Simulation summary

DFT-HSE06 gives B on Si's site next to C on Si's site in α-quartz SiO2 (P3221) (charge 0, spin 1/2, about C1 symmetry, nucleus: O with 1 Si at 1.66 Å, with the most spin) an isotropic ¹⁷O hyperfine coupling a of -37.3 MHz, an axial ¹⁷O hyperfine coupling b (A∥ = a + 2b) of -136 MHz, a quadrupole coupling eQVzz/h of ¹⁷O of -16.0 MHz, a field-gradient asymmetry η of 0.48, a net spin on the atom (in its Voronoi cell) of 0.937 electrons and a net s spin on the atom (in its PAW sphere) of 0.012 electrons.

PBEsol on HSE06 geometries gives Sn on Hf's site next to a vacancy of O in monoclinic HfO2 (P21/c) (charge -1, spin 1/2, on the O site with 3 Hf at a mean 2.08 Å, about C1 symmetry, nucleus: O with 2 Hf at 2.00 to 2.09 Å and 1 Sn at 2.12 Å, 2.12 Å from the atom with the most spin) an isotropic ¹⁷O hyperfine coupling a of -29.6 MHz, an axial ¹⁷O hyperfine coupling b (A∥ = a + 2b) of -4.61 MHz, a quadrupole coupling eQVzz/h of ¹⁷O of -2.11 MHz and a net spin on the atom (in its Voronoi cell) of 0.037 electrons.